Simulation summary

At the rev-vdW-DF2 level, CH2OH adsorbed on Ru(0001) precovered with 1.9 (Cp) per nm² (1.59 nm² cell) shows a net Bader charge on the adsorbate of -0.32 e, a work function change on adsorption of -0.12 eV and a highest harmonic wavenumber of the adsorbate of 3417 cm-1.